When LaCoAl₅ (P4/mmm) is calculated with DFT (r2SCAN), the maximum ρλ over the transport axes is 56.8 ×10⁻¹⁶ Ω m².

When MnPt2 (I41/amd) is calculated with DFT (r2SCAN), the maximum ρλ over the transport axes is 55.3 ×10⁻¹⁶ Ω m².

When Sr₂ZnSi₂ (C2/m) is calculated with DFT (r2SCAN), the maximum ρλ over the transport axes is 105 ×10⁻¹⁶ Ω m² and the spin polarization of the current is 28 %.

When HfIrZn₁₁ (C2/m) is calculated with DFT (r2SCAN), the maximum ρλ over the transport axes is 20.0 ×10⁻¹⁶ Ω m².

We ran DFT (r2SCAN) on BaCa₂MgNi (P4/mmm) and found that its maximum ρλ over the transport axes is 29.5 ×10⁻¹⁶ Ω m² and its spin polarization of the current is 12 %.

When Ta₄W₂Al₃C₃ (C2/c) is calculated with DFT (r2SCAN), the maximum ρλ over the transport axes is 45.7 ×10⁻¹⁶ Ω m².

We ran DFT (r2SCAN) on Sc2PS (R-3m) and found that its maximum ρλ over the transport axes is 15.7 ×10⁻¹⁶ Ω m².

When U₆Co (I4/mcm) is calculated with DFT (r2SCAN), the maximum ρλ over the transport axes is 18.1 ×10⁻¹⁶ Ω m² and the spin polarization of the current is -3 %.

When Ca₃Ir₂Ge₃ (Cmcm) is calculated with DFT (r2SCAN), the maximum ρλ over the transport axes is 66.2 ×10⁻¹⁶ Ω m².

When Nb₁₂RhAu₃ (Pmmm) is calculated with DFT (r2SCAN), the maximum ρλ over the transport axes is 14.9 ×10⁻¹⁶ Ω m².

We ran DFT (r2SCAN) on Pd5BiSb (P4/mmm) and found that its maximum ρλ over the transport axes is 13.7 ×10⁻¹⁶ Ω m².

We ran DFT (r2SCAN) on Sr₃RhZn₂ (Pnma) and found that its maximum ρλ over the transport axes is 60.9 ×10⁻¹⁶ Ω m².